Calculated properties

Ge3Si2C (Cm) by GFN1-xTB (tight binding) (remark: doubtful: the gap is so narrow that the bands may be crossed or inverted) → theoretical smallest direct gap 0.124 eV
C9H8BrNO (P-1) by HSE06+D3(BJ) → theoretical smallest direct gap 4.004 eV, hole mass (harmonic mean over directions) 3.104 m_e